{"compound": "β-NiMn", "system": "uniaxial strain ∥ [001]: -1%", "method": "PBEsol+DMFT", "largest long-lived d-shell local moment in the paramagnetic state [μ_B]": 3.531, "maximum equal-time d-shell moment [μ_B]": 3.683}